[DFT-r2SCAN] Nd2Ni2In [Cmmm]: shear elastic modulus = 32 GPa, Young's modulus of elasticity = 83 GPa